Calculated properties

vdW-DF3-opt2 gives Ba4Cu (P63/mmc) a formation energy of -0.03 eV per atom. HSE06 predicts that InMg2N4P (Pmn21) has a volume of 11.8 Å³ per atom. r2SCAN gives bismuth pyrotitanate (Bi2Ti2O7) (Fd-3m) a shear modulus of 81 GPa and a Young's modulus of 213 GPa. r2SCAN predicts that La9Al3N2 (P-3m1) has a density of 5.77 g/cm³, an energy above competing phases of 44 meV/atom, a cohesive energy of 4.64 eV/atom and a states at Fermi level of 0.60 per eV per atom. r2SCAN+rVV10 predicts that RuSi2Sr (P21/m) has a volume of 19.1 Å³ per atom. ensemble Monte Carlo (on r2SCAN's valleys corrected by HSE06) predicts that AsInSeZn (R3m) (bands: hse06, direction: fastest, kelvin: 300, field: 100, length: 50) has a maximum drift velocity of electrons of 1.99 10⁷ cm/s, a field at which electrons reach 90% of their maximum velocity of 9.0 kV/cm, a field at the electrons' peak velocity of 12 kV/cm, a fall of the electrons' velocity between the field of its maximum and twice that field of 30 %, a mean velocity of electrons over their first 50 nm at 100 kV/cm of 4.59 10⁷ cm/s and an electron mobility along the field by Monte Carlo of 2600 cm²/(V s). HSE06 gives BaCuScTe3 (Cmcm) a theoretical band gap of 0.90 eV. HSE06 predicts that O5Ti2Tl2 (C2/m) has a formation energy of -2.33 eV per atom. r2SCAN gives BeGa2N4Si (I-4) a shear modulus of 145 GPa and a Young's modulus of 355 GPa. r2SCAN gives the (100) surface of YAlO3 (Pnma) (remark: about 0.3 eV less on a face of like energy) a semilocal electron affinity of 0.79 eV and a semilocal ionisation energy of 7.05 eV. G0W0 with spin-orbit coupling predicts that B2K2O10Sc2Te (P21/c) has a theoretical band gap of 6.02 eV. r2SCAN predicts that CuMg3Sc4 (P4/mmm) has an energy of the cheapest swap of two unlike atoms of 0.42 eV.